Simulation summary

K3MnBrF6 in No. 127 | r²SCAN+U | mean atomic volume 18.7 Å^3/atom